DFT results

## amorphous Hf47Al40La13 oxynitride with 27% N
r²SCAN+rVV10 results
remark: a learned potential made the glass
mass density (ρ): 6.975 g/cm³
Young's modulus E: 140 GPa
mean coordination of the cations: 5.39
average nearest-neighbor bond length: 2.091 angstrom
ΔE_form: -2.96 eV/atom

## glassy (ZnO)0.698(GeO2)0.26(In2O3)0.042
r²SCAN+rVV10 results
remark: a learned potential made the glass
mass density (ρ): 5.255 g/cm³
Young's modulus E: 80.4 GPa
mean coordination of the cations: 4.36
average nearest-neighbor bond length: 1.957 angstrom
ΔE_form: -1.65 eV/atom

## a-Sb0.43Te0.57
r²SCAN+rVV10 results
remark: a learned potential made the glass
mass density (ρ): 5.870 g/cm³
Young's modulus E: 21.1 GPa
CN_avg: 2.61
average nearest-neighbor bond length: 2.894 angstrom
ΔE_form: 0.0111 eV/atom

## Ti0.7Ta0.17Zr0.13 amorphous alloy
r2SCAN meta-GGA results
remark: a learned potential made the glass
mass density (ρ): 6.903 g/cm³
CN_avg: 12.1
average nearest-neighbor bond length: 2.947 angstrom
ΔE_form: 0.146 eV/atom

## a-Al0.8La0.2O1.5
r²SCAN+rVV10 results
remark: a learned potential made the glass
mass density (ρ): 3.946 g/cm³
Young's modulus E: 118 GPa
mean coordination of the cations: 5.00
average nearest-neighbor bond length: 2.011 angstrom
ΔE_form: -3.34 eV/atom

## a-Si0.74Al0.26O1.87
r²SCAN+rVV10 results
remark: a learned potential made the glass
mass density (ρ): 2.325 g/cm³
Young's modulus E: 74.6 GPa
mean coordination of the cations: 4.01
average nearest-neighbor bond length: 1.653 angstrom
ΔE_form: -2.98 eV/atom

## a-In0.2Ge0.29Te0.51
r²SCAN+rVV10 results
remark: a learned potential made the glass
mass density (ρ): 5.678 g/cm³
Young's modulus E: 29.1 GPa
CN_avg: 3.22
average nearest-neighbor bond length: 2.786 angstrom
ΔE_form: -0.0966 eV/atom

## W0.43Ti0.24Cu0.19Al0.14 amorphous alloy
r2SCAN meta-GGA results
remark: a learned potential made the glass
mass density (ρ): 11.42 g/cm³
CN_avg: 12.5
average nearest-neighbor bond length: 2.808 angstrom
ΔE_form: 0.154 eV/atom

## a-La0.51Si0.49O1.745
a learned potential results
mass density (ρ): 4.608 g/cm³
atomic density: 67.69 atoms/nm³
average cation CN: 5.71

## amorphous Hf41Al34Ti25 oxide
r²SCAN+rVV10 results
remark: a learned potential made the glass
mass density (ρ): 6.333 g/cm³
Young's modulus E: 152 GPa
mean coordination of the cations: 5.71
average nearest-neighbor bond length: 1.984 angstrom
ΔE_form: -3.46 eV/atom

## a-As0.43Se0.17S0.4
r²SCAN+rVV10 results
remark: a learned potential made the glass
mass density (ρ): 3.587 g/cm³
Young's modulus E: 15.0 GPa
CN_avg: 2.44
average nearest-neighbor bond length: 2.337 angstrom
ΔE_form: -0.0504 eV/atom

## a-Si–Te–Se (20 at.% Si, 40 at.% Te and 40 at.% Se)
a learned potential results
mass density (ρ): 4.188 g/cm³
atomic density: 28.58 atoms/nm³
⟨CN⟩: 2.455

## amorphous Ni60Ti33B7
r2SCAN meta-GGA results
remark: a learned potential made the glass
mass density (ρ): 7.141 g/cm³
CN_avg: 12.1
average nearest-neighbor bond length: 2.565 angstrom
ΔE_form: -0.318 eV/atom

## a-Zn0.33Ge0.3In0.29Hf0.08O1.525
r²SCAN+rVV10 results
remark: a learned potential made the glass
mass density (ρ): 5.911 g/cm³
Young's modulus E: 90.6 GPa
mean coordination of the cations: 4.84
average nearest-neighbor bond length: 2.000 angstrom
ΔE_form: -1.89 eV/atom

## a-Zr0.52Hf0.39Si0.09O2
r²SCAN+rVV10 results
remark: a learned potential made the glass
mass density (ρ): 6.825 g/cm³
Young's modulus E: 135 GPa
mean coordination of the cations: 6.23
average nearest-neighbor bond length: 2.092 angstrom
ΔE_form: -3.62 eV/atom

## a-Si0.42Ti0.35Ta0.23O2.115
r²SCAN+rVV10 results
remark: a learned potential made the glass
mass density (ρ): 4.035 g/cm³
Young's modulus E: 75.6 GPa
mean coordination of the cations: 4.65
average nearest-neighbor bond length: 1.792 angstrom
ΔE_form: -3.06 eV/atom